At the ωB97M-V/C-PCM//B3LYP-D4 level, the Si–C cleavage reaction Si(OH)3–CH3 + 2 HF in water (cluster model of low-k OSG) (3 additional explicit water molecules, 1 M preassociated etchant, associative pathway) (remark: this method missed its lab check; the change with temperature is unreliable) shows a base-10 logarithm of the per-bond Eyring rate in s⁻¹ at 80 °C and a pre-associated etchant concentration of 1 mol L⁻¹ of -14.6.

According to DLPNO-CCSD(T)/CBS//B3LYP-D4 plus ωB97M-V/SMD solvation, the cleavage of the Si–F bond in the Si(SiH3)3–F cluster model of halogen-etched silicon by OH⁻ in aqueous solution (1 further explicit water, etchant at 1 mol/L, associative path) (remark: this method missed its lab check; the change with temperature is unreliable; rough, as its top isn't a saddle; with so few waters the separated reactants lie too high, so the etchant seems too reactive) has a log10 of the Eyring rate constant per bond (s⁻¹) at 80 °C and 1 M etchant of 6.8.

At the r2SCAN-D4/SMD//B3LYP-D4 level, Zr–O bond cleavage in Zr(OH)2F-OZr(OH)3 (a cluster model of ZrO2) by H2O2 in aqueous solution with the reagent's O–O bond left intact (1 M etchant, 3 more waters treated explicitly, bond from the metal to the incoming group forms first) (remark: this method missed its lab check; the change with temperature is unreliable; a lower path may exist; the metal has fewer neighbors than in many solids, so may react far more easily than its film; the metal may hold too few waters; ωB97M-V's barriers on metals are below measured ones; forms with a further bridge, which can be much lower, were left out) shows a log10 of the Eyring rate constant per bond (s⁻¹) at 80 °C and 1 M etchant of -0.5.

According to DLPNO-CCSD(T)/CBS//B3LYP-D4 plus ωB97M-V/SMD solvation, the aqueous oxidation of the Si-Si bond of SiH3-SiH3 (a cluster model of silicon) by HO2⁻ (stepwise oxidation mechanism, 3 additional explicit waters, etchant concentration 1 mol/L) (remark: this method missed its lab check; the change with temperature is unreliable) has a log10 of the Eyring rate constant per bond (s⁻¹) at 80 °C and 1 M etchant of 5.2.

At the LC-ωPBE-D3(BJ)/SMD//B3LYP-D4 level, Si–O scission in SiO2 by F⁻(aq) with NH4⁺(aq) (cluster model: Si(OSiH3)(OH)2-OSiH3) (3 additional explicit water molecules, 1 M preassociated etchant, associative pathway) (remark: this method missed its lab check; the change with temperature is unreliable) shows a base-10 logarithm of the per-bond Eyring rate in s⁻¹ at 80 °C and a pre-associated etchant concentration of 1 mol L⁻¹ of 0.5.

At the r2SCAN-D4/SMD//B3LYP-D4 level, the aqueous Al(OH)2(H2O)-NHAl(OH)2(H2O) + HBr reaction (Al–N cleavage, AlN cluster model) (3 more waters included explicitly, 1 mol dm⁻³ etchant with its components already associated, proceeds directly with no adduct) (remark: this method missed its lab check; the change with temperature is unreliable; the metal has fewer neighbors than in many solids, so may react far more easily than its film; the metal may hold too few waters; ωB97M-V's barriers on metals are below measured ones; forms with a further bridge, which can be much lower, were left out) shows a base-10 logarithm of the per-bond Eyring rate in s⁻¹ at 80 °C and a pre-associated etchant concentration of 1 mol L⁻¹ of 2.7.

According to PBE0-D3(BJ)/SMD//B3LYP-D4, the splitting of the Ge-Ge bond by aqueous F⁻ in the GeF3-GeH3 cluster representing germanium (associative pathway, 3 additional explicit waters, etchant concentration 1 mol/L) (remark: this method missed its lab check; the change with temperature is unreliable; ωB97M-V's barriers for Ge and SiGe are far above those from measured etch rates) has a log10 of the Eyring rate constant per bond (s⁻¹) at 80 °C and 1 M etchant of -9.0.

According to ωB97M-V/C-PCM//B3LYP-D4, the aqueous cleavage of the Si-O bond of Si(OH)2F-OSi(OH)3 (a cluster model of SiO2) by OH⁻ with N(CH3)4⁺ (3 further explicit waters, etchant at 1 mol/L, its parts already together, associative path) (remark: this method missed its lab check; the change with temperature is unreliable) has a base-10 logarithm of the per-bond Eyring rate in s⁻¹ at 80 °C and a pre-associated etchant concentration of 1 mol L⁻¹ of 5.7.